Relaxed structures from a DFT study of these cases:
- an N vacancy with added 2 H near the interface of Al2O3 on Al0.25Ga0.75N(0001)
- an N vacancy near the interface of Al2O3 on Al0.25Ga0.75N(0001)

They can include metastable forms and reference structures, such as a clean host or a free molecule. Learned potentials proposed many of the starting structures, and made any amorphous part.

A periodic cell (Al71Ga56H6N74O79, charge -1), relaxed in r2SCAN:
286
Lattice="11.4785 0 0 -0.4415 11.47 0 -0.3357 -0.4538 23.5157" pbc="T T T"
N 3.49 0.886 0.008
N 5.576 3.18 0.03
N 8.724 2.4 0.138
N 2.525 4.001 0.114
N 10.947 4.799 0.101
N 7.843 5.499 0.059
N 0.796 10.09 0.052
N 0.356 1.682 0.183
N 4.711 6.294 0.188
N 6.921 8.593 0.175
N 3.947 9.331 0.244
N 6.537 0.165 0.302
N 1.736 7.082 0.268
N 10.039 7.845 0.32
N 9.111 10.919 0.317
Al 5.175 1.458 0.715
Ga 2.181 2.18 0.715
Ga 10.477 3.01 0.737
Ga 7.352 3.722 0.675
Ga 2.563 10.623 0.75
Ga 4.319 4.469 0.752
Ga 1.217 5.256 0.797
Ga 9.572 6.001 0.804
Ga 6.536 6.764 0.774
Al 3.487 7.574 0.836
Ga 0.354 8.35 0.845
Al 5.666 9.835 0.846
Ga 10.954 11.34 0.794
Al 8.287 0.722 0.866
Ga 8.666 9.091 0.895
N 8.254 0.682 2.74
N 5.181 1.391 2.656
N 2.159 2.167 2.687
N 10.524 2.969 2.689
N 7.41 3.729 2.666
N 4.317 4.493 2.707
N 1.244 5.303 2.748
N 6.526 6.795 2.727
N 3.401 7.555 2.722
N 5.667 9.885 2.727
N 2.557 10.664 2.708
N 10.956 11.368 2.734
N 9.618 6.012 2.756
N 0.4 8.302 2.784
N 8.73 9.086 2.808
Al 6.519 0.173 3.313
Al 3.451 0.929 3.319
Ga 0.371 1.695 3.343
Ga 8.743 2.476 3.34
Ga 5.648 3.203 3.29
Ga 2.554 3.975 3.334
Ga 3.877 9.358 3.336
Ga 10.958 4.745 3.377
Ga 7.839 5.502 3.353
Ga 4.755 6.28 3.351
Al 1.689 7.041 3.375
Ga 10.077 7.804 3.381
Ga 6.957 8.575 3.401
Ga 0.813 10.11 3.387
Ga 9.173 10.887 3.384
N 6.561 0.155 5.198
N 3.429 0.891 5.231
N 5.668 3.232 5.234
N 0.328 1.714 5.297
N 8.802 2.475 5.293
N 2.558 3.97 5.283
N 10.945 4.702 5.332
N 7.827 5.543 5.303
N 4.805 6.307 5.306
N 1.679 7.028 5.271
N 10.052 7.833 5.329
N 7.002 8.552 5.348
N 3.857 9.376 5.282
N 0.843 10.117 5.328
N 9.197 10.827 5.33
Ga 5.234 1.434 5.814
Ga 8.315 0.674 5.907
Ga 2.113 2.186 5.928
Al 10.523 2.953 5.941
Ga 7.432 3.731 5.91
Ga 4.333 4.494 5.895
Ga 9.622 6.02 5.922
Al 6.541 6.797 5.91
Ga 3.442 7.576 5.925
Ga 0.365 8.321 5.947
Al 8.749 9.077 5.928
Ga 5.647 9.861 5.91
Al 2.57 10.62 5.899
Ga -0.067 -0.091 5.961
Ga 1.242 5.245 5.96
N 5.278 1.453 7.719
N 10.528 2.9 7.842
N 4.287 4.468 7.835
N 6.543 6.793 7.793
N 8.766 9.084 7.819
N 2.594 10.601 7.795
N -0.025 -0.065 7.911
N 8.341 0.702 7.852
N 2.094 2.196 7.907
N 7.465 3.697 7.858
N 1.279 5.203 7.929
N 9.638 6.006 7.861
N 3.448 7.62 7.873
N 0.373 8.313 7.893
N 5.599 9.867 7.854
Ga 3.515 0.932 8.325
Ga 5.658 3.208 8.438
Ga 4.765 6.281 8.424
Ga 6.971 8.604 8.445
Ga 6.561 0.188 8.47
Al 8.779 2.446 8.454
Al 2.592 3.928 8.525
Ga 10.929 4.71 8.512
Ga 7.857 5.515 8.47
Ga 1.697 7.034 8.526
Ga 10.077 7.787 8.512
Al 3.865 9.383 8.497
Ga 9.227 10.869 8.493
Al 0.349 1.675 8.563
Ga 0.846 10.098 8.562
H 3.996 0.961 9.846
N 8.773 2.477 10.334
N 4.754 6.251 10.337
N 6.59 0.172 10.407
N 5.601 3.206 10.381
N 2.651 3.885 10.416
N 7.813 5.517 10.417
N 6.928 8.665 10.374
N 3.823 9.453 10.389
N 9.243 10.841 10.43
N 0.205 1.672 10.476
N 10.884 4.694 10.475
N 1.698 6.998 10.492
N 10.066 7.745 10.457
N 0.873 10.038 10.524
Ga 7.398 3.695 10.916
Ga 1.268 5.133 10.904
Ga 8.352 0.67 11.034
Al 10.446 2.939 11.047
Al 4.356 4.503 10.991
Ga 6.49 6.835 10.962
Ga 3.491 7.605 10.988
Ga 8.741 9.087 10.995
Al 5.593 9.916 10.98
Ga 5.227 1.422 11.111
Ga 0.353 8.245 11.144
Ga -0.049 -0.183 11.18
Ga 2.06 1.905 11.21
Ga 9.548 5.993 11.171
Al 2.515 10.708 11.293
H 4.463 0.114 11.739
H 8.395 0.717 12.572
O 4.76 4.809 12.729
O 1.12 5.048 12.735
O 6.609 7.279 12.736
O 5.402 9.815 12.73
O 7.331 3.381 12.763
O 3.861 7.445 12.796
O 9.053 8.958 12.826
O 4.689 2.165 12.882
O 10.377 3.019 12.88
O 9.02 6.098 13.013
O -0.273 10.757 13.007
O 1.785 2.526 13.097
O 0.213 7.913 13.061
O 2.516 10.598 13.105
Al 5.679 3.465 13.628
Al 8.16 7.632 13.554
Al 8.756 2.86 13.744
Al 0.469 3.628 13.706
Al 5.33 8.222 13.693
Al 3.951 5.988 13.833
Al 0.808 6.416 13.794
Al 4.206 10.657 13.77
Al 10.561 9.231 13.936
Al 3.269 2.281 14.007
Al 1.12 11.18 14.232
O 8.641 1.294 14.63
O -0.377 5.378 14.632
O 2.363 6.2 14.686
O 5.489 0.392 14.769
Al 9.315 5.698 14.804
O 6.961 8.521 14.758
O 4.084 3.706 14.853
O 5.088 6.73 14.934
O 4.291 9.271 14.87
O 3.023 0.828 15.044
O 9.573 7.59 15.006
O 0.387 0.809 15.088
O 6.621 2.938 15.104
O 9.006 3.945 15.074
O 9.438 10.196 15.121
O 0.696 9.676 15.163
Al 10.119 0.452 15.271
Al 6.983 1.091 15.405
O 0.797 3.385 15.451
O 7.513 5.842 15.541
Al 7.971 9.533 15.839
Al 6.487 7.217 16.017
Al 7.473 4.137 16.196
Al 4.442 0.777 16.313
Al -0.144 4.749 16.367
Al 2.314 6.37 16.45
O 7.221 11.002 16.391
Al 4.013 9.032 16.546
Al 0.514 1.936 16.559
Al 4.33 3.921 16.598
O 10.264 1.283 16.801
O 2.484 8.121 16.75
Al 0.961 9.136 16.795
O 9.722 5.695 16.852
O 0.711 6.14 16.948
Al 9.621 7.481 16.911
O 6.099 1.331 17.009
O 7.962 8.176 17.002
O 3.802 2.318 17.132
O 5.285 7.942 17.227
O 5.911 4.456 17.256
O 3.248 5.159 17.331
O 10.784 8.778 17.323
O 3.906 10.673 17.274
O -0.258 3.413 17.584
O 8.451 3.708 17.69
Al 7.12 0.293 17.906
O 1.476 1.345 18.011
Al 9.57 2.39 17.967
O 1.552 9.827 18.381
Al 9.059 5.254 18.575
O 8.438 1.104 18.652
Al 3.252 2.253 18.806
O 9.707 7.129 18.895
Al 5.048 7.587 18.946
Al 10.246 9.2 18.994
Al 1.49 -0.067 19.111
Al 5.874 4.557 19.073
O 5.865 10.708 19.069
O 2.084 3.601 19.222
O 8.653 10.025 19.21
Al 4.048 10.581 19.187
O -0.66 10.922 19.193
Al 0.252 3.348 19.345
Al 2.903 5.234 19.253
O 4.632 5.929 19.343
O 3.725 8.739 19.263
O 1.676 6.576 19.384
O 3.378 0.543 19.465
O 10.511 2.059 19.5
O 4.774 3.196 19.54
O 10.622 4.843 19.529
Al 1.931 8.379 19.529
Al 9.807 0.384 19.554
O 7.512 5.137 19.59
Al -0.19 6.58 19.695
Al 7.074 9.614 19.713
O 6.481 8.014 19.801
O 0.109 8.439 19.961
O 1.564 -0.331 21.023
O 6.7 1.991 21.215
O 0.527 3.506 21.224
O 3.02 5.043 21.182
O 3.968 10.541 21.18
O 9.266 0.521 21.285
O 2.038 8.601 21.348
O 3.391 2.206 21.431
Al 5.213 2.85 21.418
O 5.781 4.676 21.422
Al 3.17 0.382 21.543
O 8.916 3.768 21.47
Al 7.577 5.05 21.518
O 10.82 6.297 21.466
O 7.203 9.685 21.487
O 8.009 6.847 21.602
O 4.811 7.567 21.593
O 9.998 9.197 21.609
Al 0.459 9.522 21.622
Al 2.222 3.553 21.748
Al 10.579 4.469 21.694
Al 6.613 7.994 21.746
Al 8.321 2.037 21.758
Al 4.455 5.818 21.833
Al 3.662 8.932 21.895
Al 9.62 7.459 22.01
Al 8.723 10.391 22.016
H 0.017 1.207 22.677
H 6.231 -0.307 22.792
H 1.362 6.649 22.762

A periodic cell (Al71Ga56H6N74O79, charge -1), relaxed in r2SCAN:
286
Lattice="11.4785 0 0 -0.4415 11.47 0 -0.3357 -0.4538 23.5157" pbc="T T T"
N 3.493 0.882 0.008
N 5.58 3.174 0.03
N 8.723 2.395 0.144
N 2.531 3.996 0.118
N 10.949 4.795 0.103
N 7.845 5.492 0.062
N 0.8 10.088 0.051
N 0.356 1.681 0.183
N 4.717 6.286 0.187
N 6.924 8.591 0.178
N 3.952 9.326 0.246
N 6.537 0.162 0.303
N 1.737 7.076 0.261
N 10.04 7.842 0.319
N 9.111 10.918 0.32
Al 5.176 1.455 0.72
Ga 2.181 2.175 0.715
Ga 10.475 3.005 0.741
Ga 7.35 3.716 0.684
Ga 2.565 10.619 0.749
Ga 4.325 4.462 0.758
Ga 1.22 5.25 0.796
Ga 9.572 5.998 0.805
Ga 6.54 6.761 0.775
Al 3.489 7.566 0.828
Ga 0.356 8.346 0.839
Ga 10.954 11.338 0.794
Al 8.283 0.717 0.874
Ga 8.668 9.09 0.896
Al 5.67 9.835 0.851
N 5.17 1.386 2.659
N 2.149 2.162 2.686
N 10.512 2.964 2.693
N 7.394 3.72 2.679
N 4.314 4.484 2.715
N 1.236 5.296 2.745
N 6.52 6.794 2.728
N 3.394 7.545 2.711
N 5.664 9.888 2.731
N 2.547 10.658 2.705
N 10.941 11.368 2.732
N 8.236 0.678 2.75
N 9.607 6.006 2.755
N 0.389 8.293 2.775
N 8.722 9.087 2.809
Al 6.5 0.177 3.336
Al 3.44 0.923 3.32
Ga 0.361 1.692 3.346
Ga 5.635 3.186 3.316
Ga 2.546 3.969 3.334
Ga 4.749 6.276 3.348
Ga 3.873 9.349 3.321
Ga 8.732 2.469 3.351
Ga 10.947 4.739 3.374
Ga 7.827 5.495 3.355
Al 1.68 7.036 3.364
Ga 10.064 7.799 3.377
Ga 6.949 8.575 3.405
Ga 0.795 10.105 3.373
Ga 9.159 10.888 3.391
N 6.517 0.169 5.233
N 3.401 0.879 5.228
N 0.31 1.713 5.299
N 8.781 2.467 5.304
N 5.641 3.202 5.269
N 2.544 3.967 5.281
N 10.925 4.696 5.329
N 7.804 5.535 5.304
N 4.793 6.304 5.301
N 1.663 7.023 5.258
N 10.024 7.829 5.323
N 3.848 9.361 5.256
N 0.804 10.109 5.305
N 9.167 10.834 5.34
N 6.985 8.556 5.352
Ga 8.278 0.673 5.934
Ga 5.169 1.417 5.895
Ga 2.099 2.181 5.93
Al 10.502 2.948 5.945
Ga 7.411 3.722 5.918
Ga 4.318 4.496 5.891
Ga 1.222 5.243 5.947
Ga 9.601 6.014 5.917
Al 6.527 6.799 5.909
Ga 3.425 7.571 5.911
Ga 0.34 8.311 5.926
Al 8.73 9.082 5.932
Ga 5.622 9.861 5.917
Al 2.542 10.593 5.859
Ga 11.389 -0.091 5.961
N 2.551 10.519 7.711
N 5.14 1.433 7.844
N 10.501 2.896 7.847
N 4.273 4.49 7.825
N 6.533 6.806 7.792
N 8.748 9.101 7.825
N -0.05 -0.056 7.915
N 8.276 0.704 7.888
N 2.073 2.216 7.9
N 7.437 3.688 7.864
N 1.253 5.208 7.914
N 9.611 5.999 7.853
N 3.428 7.608 7.861
N 0.333 8.285 7.866
N 5.567 9.871 7.863
Ga 3.37 0.841 8.426
Ga 4.756 6.296 8.414
Ga 6.954 8.624 8.444
Ga 6.484 0.196 8.531
Al 8.754 2.445 8.472
Ga 5.624 3.227 8.459
Al 2.581 3.955 8.492
Ga 10.907 4.71 8.502
Ga 7.834 5.514 8.469
Ga 1.673 7.037 8.505
Ga 10.043 7.782 8.501
Al 3.831 9.369 8.468
Ga 0.811 10.065 8.521
Ga 9.198 10.892 8.516
Al 0.35 1.691 8.553
H 2.861 0.228 9.826
N 4.766 6.325 10.328
N 8.793 2.48 10.355
N 5.643 3.346 10.377
N 2.666 4.019 10.389
N 7.812 5.55 10.412
N 10.013 7.744 10.446
N 6.922 8.726 10.375
N 3.803 9.449 10.385
N 6.408 0.25 10.472
N 0.348 1.73 10.467
N 10.875 4.707 10.471
N 1.682 7.025 10.478
N 0.757 9.942 10.478
N 9.215 10.916 10.46
Ga 7.423 3.727 10.928
Ga 1.239 5.192 10.889
Ga 4.898 1.636 11.016
Al 10.494 2.933 11.039
Al 4.398 4.604 10.975
Ga 6.508 6.886 10.95
Ga 3.478 7.61 10.996
Ga 8.74 9.138 10.997
Al 5.564 9.95 10.984
Ga 8.238 0.705 11.065
Ga 0.284 8.204 11.129
Ga -0.009 -0.137 11.168
Ga 2.257 2.181 11.158
Ga 9.53 6 11.166
Al 2.4 10.528 11.184
H 2.138 0.565 11.571
H 8.292 0.721 12.601
O 4.778 4.789 12.731
O 1.137 5.054 12.723
O 6.627 7.317 12.727
O 5.386 9.852 12.73
O 7.392 3.423 12.779
O 3.872 7.436 12.799
O 9.083 8.975 12.822
O 10.441 3 12.877
O 4.8 2.079 12.976
O 9.031 6.111 13.014
O 2.651 10.64 12.993
O -0.209 10.753 12.993
O 1.916 2.57 13.073
O 0.227 7.907 13.057
Al 5.746 3.451 13.63
Al 8.182 7.651 13.551
Al 8.811 2.867 13.746
Al 0.538 3.614 13.687
Al 5.337 8.236 13.69
Al 3.983 5.977 13.842
Al 0.835 6.416 13.797
Al 4.243 10.678 13.826
Al 10.598 9.241 13.919
Al 3.357 2.273 14.039
Al 1.187 11.183 14.194
O 8.705 1.301 14.634
O -0.351 5.394 14.636
O 2.391 6.189 14.689
O 5.567 0.357 14.837
Al 9.34 5.709 14.798
O 6.986 8.541 14.759
O 4.14 3.717 14.868
O 5.121 6.741 14.927
O 4.298 9.265 14.883
O 3.101 0.775 15.016
O 9.59 7.599 15.004
O 0.453 0.819 15.065
O 6.678 2.93 15.12
O 9.054 3.953 15.076
O 0.774 9.684 15.141
O 9.493 10.201 15.114
Al 10.183 0.456 15.261
Al 7.052 1.097 15.431
O 0.841 3.386 15.435
O 7.54 5.843 15.543
Al 8.019 9.541 15.836
Al 6.519 7.226 16.014
Al 7.516 4.139 16.203
Al 4.516 0.761 16.342
Al -0.122 4.749 16.356
O 7.293 11.014 16.41
Al 2.342 6.358 16.454
Al 0.563 1.94 16.552
Al 4.375 3.918 16.611
Al 4.041 9.022 16.563
O 10.325 1.276 16.796
O 2.513 8.108 16.757
Al 1 9.141 16.782
O 9.748 5.699 16.854
Al 9.65 7.482 16.908
O 6.156 1.336 17.042
O 0.741 6.126 16.956
O 7.994 8.184 17
O 3.841 2.305 17.12
O 5.316 7.934 17.232
O 5.952 4.453 17.267
O 3.282 5.15 17.334
O 10.821 8.78 17.306
O 3.95 10.664 17.293
O -0.216 3.411 17.575
O 8.496 3.701 17.69
Al 7.174 0.288 17.927
O 1.529 1.337 17.995
Al 9.622 2.384 17.962
O 1.582 9.823 18.374
Al 9.084 5.252 18.572
O 8.491 1.109 18.66
Al 3.268 2.242 18.791
O 9.735 7.139 18.89
Al 5.073 7.58 18.951
Al 10.278 9.199 18.981
Al 1.524 -0.072 19.104
Al 5.899 4.551 19.085
O 5.906 10.703 19.081
O 2.107 3.596 19.215
O 8.686 10.024 19.215
Al 4.088 10.578 19.204
O -0.627 10.921 19.18
Al 0.281 3.362 19.345
Al 2.928 5.226 19.255
O 4.655 5.924 19.349
O 3.754 8.736 19.266
O 1.7 6.572 19.388
O 3.408 0.538 19.468
O 10.565 2.055 19.497
O 4.788 3.192 19.535
O 10.644 4.846 19.522
Al 1.957 8.376 19.527
Al 9.85 0.386 19.564
O 7.54 5.132 19.591
Al -0.167 6.581 19.695
Al 7.11 9.599 19.713
O 6.507 8.004 19.804
O 0.133 8.44 19.958
O 1.584 -0.335 21.018
O 6.711 1.983 21.213
O 0.547 3.52 21.224
O 3.039 5.034 21.181
O 3.991 10.537 21.187
O 9.292 0.522 21.291
O 2.057 8.6 21.346
O 3.405 2.202 21.435
Al 5.223 2.843 21.416
O 5.799 4.669 21.414
Al 3.186 0.379 21.545
O 8.932 3.76 21.471
Al 7.594 5.044 21.521
O 10.831 6.296 21.464
O 7.226 9.677 21.488
O 8.021 6.841 21.607
O 4.826 7.562 21.594
O 10.015 9.196 21.611
Al 0.475 9.52 21.619
Al 10.592 4.467 21.699
Al 8.331 2.032 21.763
Al 2.239 3.55 21.755
Al 4.472 5.811 21.831
Al 6.627 7.99 21.751
Al 3.679 8.928 21.899
Al 9.631 7.459 22.009
Al 8.739 10.39 22.019
H 0.015 1.207 22.677
H 6.231 -0.307 22.793
H 1.362 6.64 22.756

A periodic cell (Al71Ga56H6N74O79, net moment 1 μB), relaxed in r2SCAN:
286
Lattice="11.4785 0 0 -0.4415 11.47 0 -0.3357 -0.4538 23.5157" pbc="T T T"
N 3.49 0.884 0.011
N 5.576 3.177 0.032
N 8.723 2.398 0.144
N 2.526 3.999 0.119
N 10.946 4.796 0.109
N 7.842 5.496 0.062
N 0.797 10.088 0.056
N 0.354 1.681 0.188
N 4.711 6.29 0.193
N 6.92 8.59 0.18
N 3.946 9.327 0.249
N 6.536 0.162 0.306
N 1.735 7.079 0.271
N 10.039 7.843 0.327
N 9.111 10.918 0.324
Al 5.175 1.455 0.717
Ga 2.18 2.177 0.716
Ga 10.475 3.006 0.74
Ga 7.35 3.718 0.678
Ga 4.32 4.465 0.756
Ga 1.217 5.253 0.8
Ga 9.57 5.998 0.808
Ga 6.537 6.761 0.775
Al 3.486 7.569 0.837
Ga 0.354 8.348 0.846
Al 5.666 9.833 0.849
Ga 2.563 10.62 0.751
Ga 10.954 11.337 0.795
Al 8.285 0.719 0.871
Ga 8.665 9.089 0.897
N 8.249 0.678 2.747
N 5.178 1.387 2.661
N 2.155 2.163 2.691
N 10.519 2.966 2.695
N 7.404 3.723 2.674
N 4.316 4.487 2.713
N 6.524 6.79 2.731
N 3.4 7.549 2.725
N 5.666 9.882 2.732
N 2.555 10.66 2.712
N 10.952 11.365 2.737
N 1.241 5.299 2.753
N 9.614 6.007 2.761
N 0.397 8.297 2.787
N 8.727 9.083 2.813
Al 6.514 0.171 3.317
Al 3.447 0.925 3.319
Ga 0.366 1.691 3.34
Ga 8.738 2.471 3.341
Ga 5.643 3.194 3.297
Ga 2.552 3.971 3.332
Ga 4.754 6.275 3.349
Ga 3.876 9.353 3.33
Ga 10.954 4.741 3.375
Ga 7.835 5.496 3.352
Al 1.686 7.038 3.373
Ga 10.073 7.799 3.378
Ga 6.955 8.57 3.399
Ga 0.809 10.107 3.382
Ga 9.17 10.884 3.383
N 6.549 0.153 5.21
N 3.42 0.885 5.236
N 5.659 3.217 5.249
N 0.319 1.711 5.299
N 8.793 2.469 5.3
N 2.554 3.969 5.287
N 10.939 4.697 5.337
N 7.822 5.534 5.306
N 4.803 6.298 5.309
N 1.675 7.025 5.274
N 10.047 7.827 5.33
N 3.856 9.368 5.279
N 0.834 10.114 5.326
N 9.191 10.824 5.335
N 7 8.545 5.35
Ga 5.217 1.422 5.834
Ga 8.307 0.668 5.905
Ga 2.104 2.183 5.915
Al 10.514 2.948 5.937
Ga 7.423 3.723 5.91
Ga 4.33 4.488 5.891
Ga 1.235 5.243 5.95
Ga 9.615 6.015 5.916
Al 6.539 6.79 5.906
Ga 3.442 7.569 5.913
Ga 0.358 8.319 5.935
Al 8.746 9.073 5.922
Ga 5.646 9.853 5.903
Al 2.565 10.609 5.886
Ga -0.073 -0.094 5.953
N 5.241 1.43 7.755
N 10.514 2.895 7.847
N 4.279 4.461 7.841
N 6.544 6.784 7.794
N 8.768 9.081 7.819
N 2.59 10.573 7.779
N -0.029 -0.063 7.915
N 8.328 0.692 7.859
N 2.074 2.205 7.901
N 7.449 3.684 7.865
N 1.271 5.207 7.933
N 9.629 6.001 7.861
N 3.452 7.608 7.87
N 0.366 8.312 7.889
N 5.602 9.854 7.853
Ga 3.469 0.91 8.341
Al 8.764 2.436 8.449
Ga 5.643 3.191 8.441
Ga 4.77 6.271 8.413
Ga 6.977 8.594 8.435
Ga 6.549 0.173 8.471
Al 0.341 1.68 8.539
Al 2.581 3.934 8.49
Ga 10.917 4.708 8.498
Ga 7.851 5.502 8.468
Ga 1.697 7.042 8.501
Ga 10.074 7.782 8.503
Al 3.873 9.367 8.471
Ga 0.846 10.095 8.534
Ga 9.222 10.865 8.486
H 3.856 0.816 9.91
N 8.767 2.46 10.332
N 4.768 6.23 10.332
N 6.587 0.141 10.418
N 5.58 3.171 10.387
N 2.633 3.921 10.418
N 7.812 5.496 10.42
N 6.953 8.649 10.37
N 3.868 9.413 10.382
N 9.264 10.847 10.43
N 0.233 1.694 10.487
N 10.877 4.695 10.469
N 1.708 7.026 10.476
N 10.081 7.746 10.454
N 0.911 10.065 10.513
Ga 7.38 3.671 10.914
Ga 1.229 5.207 10.89
Ga 8.35 0.658 11.045
Al 10.418 2.949 11.047
Al 4.383 4.497 10.994
Ga 6.507 6.823 10.964
Ga 3.515 7.564 10.983
Ga 8.759 9.087 10.993
Al 5.634 9.887 10.981
Ga 5.188 1.366 11.125
Ga 0.355 8.257 11.142
Ga -0.035 -0.183 11.185
Ga 1.914 2.286 11.218
Ga 9.54 5.994 11.173
Al 2.587 10.536 11.257
H 2.656 0.888 11.379
H 8.411 0.694 12.581
O 4.756 4.785 12.733
O 1.121 5.067 12.718
O 6.619 7.298 12.73
O 5.396 9.844 12.727
O 7.307 3.343 12.757
O 3.875 7.446 12.791
O 9.075 8.962 12.822
O 4.632 2.122 12.899
O 10.365 3.028 12.873
O 9.022 6.101 13.012
O 2.602 10.666 13.039
O -0.224 10.755 12.995
O 1.766 2.567 13.097
O 0.235 7.922 13.054
Al 5.661 3.425 13.636
Al 8.174 7.641 13.557
Al 8.738 2.855 13.746
Al 0.425 3.684 13.731
Al 5.341 8.23 13.7
Al 3.97 5.99 13.834
Al 0.821 6.426 13.801
Al 4.24 10.675 13.812
Al 10.577 9.23 13.945
Al 3.239 2.286 14.048
Al 1.138 11.188 14.241
O 8.645 1.291 14.632
O -0.368 5.348 14.607
O 2.38 6.197 14.676
O 5.501 0.409 14.801
Al 9.319 5.697 14.811
O 6.975 8.535 14.755
O 4.084 3.695 14.862
O 5.104 6.74 14.928
O 4.3 9.276 14.878
O 3.017 0.806 15.044
O 9.603 7.591 14.996
O 0.393 0.816 15.079
O 6.624 2.934 15.108
O 9.002 3.945 15.063
O 0.727 9.675 15.149
O 9.454 10.203 15.114
Al 10.126 0.459 15.277
Al 7.001 1.097 15.435
O 0.822 3.385 15.452
O 7.522 5.848 15.538
Al 7.987 9.543 15.845
Al 6.505 7.226 16.023
Al 7.473 4.142 16.198
Al 4.459 0.781 16.343
Al -0.129 4.755 16.374
Al 2.331 6.379 16.443
O 7.238 11.01 16.403
Al 0.523 1.939 16.567
Al 4.334 3.922 16.61
Al 4.029 9.036 16.561
O 2.502 8.126 16.74
O 10.273 1.294 16.799
O 9.736 5.692 16.831
Al 0.976 9.135 16.793
O 0.711 6.177 16.894
Al 9.644 7.479 16.913
O 6.114 1.338 17.034
O 7.981 8.173 16.989
O 3.805 2.316 17.133
O 5.301 7.944 17.229
O 5.917 4.459 17.256
O 3.245 5.158 17.326
O 10.792 8.792 17.311
O 3.92 10.676 17.282
O -0.24 3.419 17.584
O 8.462 3.713 17.682
Al 7.134 0.294 17.928
O 1.488 1.338 18.002
Al 9.579 2.395 17.974
O 1.558 9.824 18.378
Al 9.064 5.257 18.573
O 8.453 1.111 18.66
Al 3.261 2.253 18.816
O 9.716 7.123 18.873
Al 5.055 7.586 18.951
Al 10.258 9.213 18.986
Al 1.501 -0.068 19.11
Al 5.879 4.558 19.081
O 5.875 10.704 19.08
O 2.089 3.601 19.221
O 8.66 10.027 19.207
Al 4.059 10.579 19.205
O -0.651 10.929 19.189
Al 2.905 5.234 19.258
O 4.634 5.928 19.337
O 3.73 8.737 19.258
Al 0.259 3.357 19.352
O 1.671 6.574 19.368
O 3.385 0.541 19.466
O 10.526 2.064 19.501
O 4.778 3.195 19.537
O 10.627 4.848 19.52
Al 1.934 8.377 19.53
Al 9.82 0.39 19.563
O 7.519 5.136 19.588
Al -0.192 6.583 19.701
Al 7.086 9.61 19.72
O 6.49 8.011 19.803
O 0.108 8.439 19.958
O 1.569 -0.335 21.023
O 6.702 1.989 21.215
O 0.531 3.517 21.227
O 3.022 5.045 21.182
O 3.969 10.536 21.184
O 9.274 0.522 21.291
O 2.039 8.595 21.347
O 3.392 2.206 21.43
Al 5.216 2.847 21.421
O 5.784 4.675 21.417
Al 3.171 0.381 21.548
O 8.92 3.767 21.472
Al 7.582 5.048 21.52
O 10.817 6.296 21.467
O 7.212 9.681 21.492
O 8.012 6.845 21.605
O 4.813 7.565 21.593
O 10.003 9.197 21.614
Al 0.461 9.521 21.625
Al 10.579 4.469 21.706
Al 8.323 2.036 21.763
Al 2.225 3.555 21.754
Al 4.458 5.816 21.838
Al 6.616 7.992 21.751
Al 3.662 8.928 21.9
Al 9.62 7.46 22.017
Al 8.728 10.391 22.023
H 0.015 1.206 22.682
H 6.231 -0.309 22.796
H 1.362 6.645 22.766
